Calculations on Hf on Al's site next to interstitial O in α-Al2O3 (R-3c) (charge 0, spin 1/2, about C1 symmetry, nucleus: Hf with 7 O at 2.00 to 2.21 Å, part of the defect, 3.8 Å from the atom with the most spin) with PBEsol on HSE06 geometries (remark: this charge is never the stable one) yield a Voronoi atomic spin population ρ of 0.020 electrons. With RPBE//r²SCAN+rVV10, we obtain for a neutral C atom on As's site in (111)B-oriented InAs with a clean 2×2 surface (lateral cell area of 1.92 nm²) (remark: r2SCAN+rVV10 missed its lab check) an energy change on moving the substituent from the fifth atomic layer to an adatom's place (negative if favourable) of -0.08 eV, a segregation energy from the fifth atomic layer to an adatom-bearing site in the top atomic layer (negative if favorable) of -0.05 eV, a segregation energy from the fifth atomic layer to a threefold top-layer site (negative if favourable) of 0.34 eV and a segregation energy from the fifth to the third atomic layer (negative if favorable) of -0.27 eV.